Computed values

formula  symmetry  system  method  result
monoclinic Ge1 N4 Si2  P21/m, no. 11  under 10 GPa  GFN1-xTB (tight binding)  hole effective mass m_h* harmonically averaged over directions 2.085 m0
Ca2FeMoO6  P21/c  -3% biaxial strain in the (010) plane  PET-MAD-S 1.6 (machine-learned potential)  strain energy per atom 19.80 meV/atom; ⟨σ_∥⟩ (tension positive) -10.23 GPa